Relaxed structures from a DFT study of Sc on Al's site next to Si on Al's site in AlN (P63mc)

They can include metastable forms, forms that only their symmetry keeps from distorting, and reference structures, such as a clean host or a free molecule. Many lattices were held, and may come from another functional. Learned potentials proposed many of the starting structures, and made any amorphous part.

A supercell with the defect (34 Al, 36 N, 1 Sc and 1 Si atoms, charge -1), relaxed in r2SCAN:
72
Lattice="-7.7678 -2.6908 -4.9789 7.7678 2.6908 -4.9789 4.6607 -8.0725 4.9789" pbc="T T T"
N 1.544 -0.864 -8.069
N -1.531 -0.915 -8.015
Al 0.031 -1.825 -7.463
N -1.565 -4.483 -5.562
N 1.542 -4.47 -5.577
N -3.114 -1.798 -5.57
N 0.017 -1.781 -5.569
N 3.111 -1.794 -5.569
N 4.673 0.892 -5.566
N 4.679 -4.467 -5.511
Al -3.112 -3.586 -4.973
Al -0.019 -3.573 -5.003
Al 3.12 -3.583 -4.963
Al -1.55 -0.916 -4.977
Al 1.559 -0.891 -4.975
Al 4.675 -0.901 -4.977
Al 1.563 -6.286 -4.938
Al 4.663 -6.265 -4.934
Al 6.232 1.764 -4.937
N -1.61 -6.281 -3.059
N 7.775 -6.26 -3.081
N -4.734 -6.187 -3.137
N -3.13 -3.602 -3.076
N -0.004 -3.613 -3.103
N 3.083 -3.583 -3.081
N 6.166 -3.576 -3.071
N -1.552 -1.038 -3.118
N 1.563 -0.907 -3.078
N 4.676 -0.904 -3.082
N 1.533 -6.28 -3.047
N 4.663 -6.265 -3.033
N 7.81 -0.901 -3.04
Al -0.048 -7.182 -2.504
Al 3.103 -7.186 -2.485
Al 6.224 -7.165 -2.497
Al -1.565 -4.494 -2.486
Al 1.533 -4.481 -2.497
Al 4.637 -4.465 -2.489
Al 7.7 -4.462 -2.489
Al -4.691 -4.45 -2.492
Al -3.101 -1.809 -2.492
Al 0 -1.829 -2.492
Al 3.118 -1.789 -2.5
Al 6.262 -1.784 -2.488
Al 4.689 0.883 -2.481
Al -3.238 -7.247 -2.447
Si 9.744 -2.049 -2.351
N -1.554 -9.857 -0.589
N -0.024 -7.187 -0.619
N 6.25 -7.182 -0.619
N -1.535 -4.475 -0.582
N 1.552 -4.465 -0.626
N 4.642 -4.459 -0.604
N 7.763 -4.472 -0.579
N 0.011 -1.808 -0.585
N 3.106 -1.771 -0.614
N 3.102 -7.164 -0.548
N 10.887 -4.515 -0.414
Al 1.502 -6.25 -0.061
Al 0.004 -8.962 -0.004
Al -1.547 -6.265 0.011
Al 4.709 -6.261 -0.047
Al 7.787 -6.278 -0.002
Al 3.083 -3.56 -0.035
Al 6.189 -3.581 0.03
Al 1.55 -0.891 -0.007
Al 0.027 -3.596 0.065
N 1.313 -6.158 1.786
N 4.885 -6.238 1.789
N 7.826 -6.286 1.892
Al 6.283 -7.182 2.481
Sc 3.133 -7.049 2.462

A supercell with the defect (34 Al, 36 N, 1 Sc and 1 Si atoms, charge -1), relaxed in HSE06:
72
Lattice="-7.7678 -2.6908 -4.9789 7.7678 2.6908 -4.9789 4.6607 -8.0725 4.9789" pbc="T T T"
N 1.545 -0.864 -8.069
N -1.53 -0.915 -8.014
Al 0.032 -1.826 -7.463
N -1.565 -4.483 -5.562
N 1.541 -4.47 -5.583
N -3.113 -1.798 -5.569
N 0.017 -1.78 -5.569
N 3.111 -1.794 -5.569
N 4.673 0.892 -5.566
N 4.679 -4.467 -5.512
Al -3.112 -3.587 -4.974
Al -0.019 -3.573 -5.005
Al 3.12 -3.583 -4.965
Al -1.55 -0.916 -4.977
Al 1.56 -0.891 -4.975
Al 4.676 -0.9 -4.977
Al 1.564 -6.286 -4.939
Al 4.661 -6.264 -4.935
Al 6.232 1.764 -4.936
N -1.61 -6.281 -3.058
N 7.775 -6.259 -3.08
N -4.737 -6.189 -3.133
N -3.13 -3.602 -3.075
N -0.004 -3.613 -3.104
N 3.082 -3.583 -3.082
N 6.164 -3.576 -3.071
N -1.551 -1.031 -3.115
N 1.564 -0.908 -3.077
N 4.677 -0.904 -3.081
N 1.533 -6.279 -3.047
N 4.662 -6.265 -3.034
N 7.815 -0.904 -3.037
Al -0.048 -7.182 -2.505
Al 3.103 -7.186 -2.486
Al 6.223 -7.164 -2.498
Al -1.565 -4.494 -2.486
Al 1.533 -4.48 -2.497
Al 4.635 -4.465 -2.49
Al 7.698 -4.461 -2.489
Al -4.691 -4.45 -2.492
Al -3.101 -1.809 -2.492
Al 0 -1.829 -2.492
Al 3.119 -1.79 -2.5
Al 6.264 -1.784 -2.489
Al 4.69 0.883 -2.481
Al -3.238 -7.249 -2.448
Si 9.743 -2.049 -2.351
N -1.554 -9.857 -0.588
N -0.024 -7.187 -0.618
N 6.25 -7.182 -0.619
N -1.534 -4.475 -0.581
N 1.551 -4.465 -0.627
N 4.642 -4.459 -0.603
N 7.762 -4.472 -0.579
N 0.012 -1.809 -0.584
N 3.107 -1.772 -0.613
N 3.101 -7.164 -0.548
N 10.886 -4.516 -0.417
Al 1.501 -6.249 -0.061
Al 0.003 -8.962 -0.003
Al -1.547 -6.264 0.011
Al 4.709 -6.261 -0.047
Al 7.787 -6.278 -0.002
Al 3.082 -3.561 -0.033
Al 6.188 -3.581 0.03
Al 1.55 -0.891 -0.007
Al 0.028 -3.596 0.068
N 1.313 -6.157 1.789
N 4.884 -6.242 1.789
N 7.828 -6.286 1.892
Al 6.284 -7.182 2.48
Sc 3.131 -7.046 2.463

A supercell with the defect (34 Al, 36 N, 1 Sc and 1 Si atoms, charge -1), relaxed in PBEsol:
72
Lattice="-7.7678 -2.6908 -4.9789 7.7678 2.6908 -4.9789 4.6607 -8.0725 4.9789" pbc="T T T"
N 1.546 -0.864 -8.067
N -1.52 -0.931 -8.016
Al 0.046 -1.832 -7.456
N -1.563 -4.482 -5.559
N 1.525 -4.459 -5.569
N -3.11 -1.796 -5.566
N 0.017 -1.779 -5.564
N 3.114 -1.791 -5.567
N 4.674 0.891 -5.564
N 4.676 -4.464 -5.513
Al 1.564 -6.277 -4.951
Al -3.11 -3.586 -4.971
Al -0.026 -3.567 -4.983
Al 3.112 -3.585 -4.971
Al -1.548 -0.911 -4.972
Al 1.561 -0.888 -4.972
Al 4.68 -0.9 -4.976
Al 4.659 -6.263 -4.944
Al 6.234 1.763 -4.942
N -1.622 -6.282 -3.054
N 1.532 -6.285 -3.052
N 7.775 -6.266 -3.081
N -4.739 -6.176 -3.143
N -3.123 -3.597 -3.072
N -0.009 -3.609 -3.089
N 3.082 -3.581 -3.085
N 6.167 -3.579 -3.07
N -1.548 -1.017 -3.105
N 1.566 -0.908 -3.074
N 4.698 -0.905 -3.08
N 4.66 -6.267 -3.039
N 7.887 -0.944 -3.009
Al -0.055 -7.185 -2.513
Al 3.103 -7.193 -2.494
Al 6.221 -7.164 -2.498
Al -1.564 -4.494 -2.478
Al 1.535 -4.482 -2.504
Al 4.633 -4.466 -2.495
Al 7.698 -4.472 -2.49
Al -4.685 -4.443 -2.491
Al -3.098 -1.805 -2.489
Al 0.002 -1.824 -2.481
Al 3.128 -1.788 -2.505
Al 6.278 -1.794 -2.482
Al 4.691 0.882 -2.479
Al -3.263 -7.243 -2.447
Si 9.667 -2.006 -2.376
N -1.556 -9.858 -0.588
N -0.028 -7.192 -0.628
N 3.102 -7.167 -0.557
N 6.248 -7.18 -0.617
N -1.525 -4.474 -0.569
N 1.56 -4.469 -0.631
N 4.643 -4.459 -0.607
N 7.761 -4.471 -0.579
N 0.016 -1.816 -0.571
N 3.111 -1.765 -0.62
N 10.885 -4.516 -0.428
Al 1.502 -6.258 -0.076
Al 0.003 -8.963 -0.005
Al -1.545 -6.269 0.011
Al 4.703 -6.261 -0.05
Al 7.786 -6.278 -0.002
Al 3.088 -3.556 -0.04
Al 6.187 -3.582 0.032
Al 1.555 -0.891 -0.006
Al 0.044 -3.606 0.068
N 1.304 -6.166 1.771
N 4.867 -6.239 1.792
N 7.825 -6.291 1.892
Al 6.275 -7.181 2.481
Sc 3.111 -7.033 2.456

A supercell with the defect (34 Al, 36 N, 1 Sc and 1 Si atoms, charge -1), relaxed in RPBE:
72
Lattice="-7.7678 -2.6908 -4.9789 7.7678 2.6908 -4.9789 4.6607 -8.0725 4.9789" pbc="T T T"
N 1.546 -0.863 -8.068
N -1.52 -0.931 -8.014
Al 0.046 -1.832 -7.457
N -1.564 -4.482 -5.559
N 1.524 -4.459 -5.568
N -3.111 -1.796 -5.566
N 0.018 -1.779 -5.565
N 3.114 -1.792 -5.567
N 4.674 0.891 -5.565
N 4.677 -4.464 -5.512
Al -3.11 -3.586 -4.971
Al -0.027 -3.567 -4.985
Al 3.112 -3.586 -4.972
Al -1.548 -0.912 -4.973
Al 1.561 -0.889 -4.972
Al 4.68 -0.901 -4.977
Al 1.563 -6.277 -4.949
Al 4.66 -6.262 -4.941
Al 6.234 1.761 -4.939
N -1.623 -6.282 -3.054
N 7.775 -6.265 -3.08
N -4.739 -6.172 -3.145
N -3.123 -3.598 -3.072
N -0.009 -3.61 -3.09
N 3.082 -3.582 -3.085
N 6.165 -3.578 -3.07
N -1.548 -1.023 -3.108
N 1.566 -0.908 -3.074
N 4.697 -0.906 -3.08
N 1.531 -6.285 -3.05
N 4.66 -6.266 -3.036
N 7.884 -0.941 -3.01
Al -0.056 -7.184 -2.513
Al 3.103 -7.193 -2.494
Al 6.222 -7.164 -2.498
Al -1.565 -4.494 -2.479
Al 1.535 -4.483 -2.504
Al 4.632 -4.466 -2.494
Al 7.696 -4.471 -2.489
Al -4.686 -4.441 -2.491
Al -3.098 -1.806 -2.49
Al 0.002 -1.825 -2.483
Al 3.127 -1.788 -2.506
Al 6.278 -1.793 -2.483
Al 4.692 0.881 -2.479
Al -3.266 -7.244 -2.447
Si 9.674 -2.008 -2.375
N -1.557 -9.857 -0.588
N -0.029 -7.192 -0.627
N 3.102 -7.167 -0.556
N 6.25 -7.181 -0.618
N -1.525 -4.473 -0.57
N 1.56 -4.468 -0.631
N 4.643 -4.459 -0.607
N 7.761 -4.472 -0.579
N 0.016 -1.816 -0.573
N 3.111 -1.765 -0.62
N 10.884 -4.517 -0.419
Al 1.502 -6.258 -0.076
Al 4.704 -6.261 -0.052
Al 0.003 -8.963 -0.005
Al -1.545 -6.268 0.011
Al 7.787 -6.278 -0.003
Al 3.088 -3.556 -0.041
Al 6.187 -3.582 0.033
Al 1.555 -0.89 -0.007
Al 0.043 -3.605 0.069
N 1.3 -6.165 1.771
N 4.874 -6.238 1.789
N 7.828 -6.29 1.892
Al 6.278 -7.181 2.481
Sc 3.112 -7.032 2.46
